Simulation summary

Task: estimate the HSE06+D3(BJ) result for TiPtTe₄ [P3̄m1, #164].
Answer: density of states within about 0.4 eV of the Fermi level 0.313 states/eV per atom

Q: What does PBEsol give for a neutral Nb vacancy (next to 4 Nb and 12 V) in ZrNb3V8 [P3m1] (36-atom cell)?
A: The density of states within about 0.4 eV of the Fermi level is 1.278 states/eV per atom.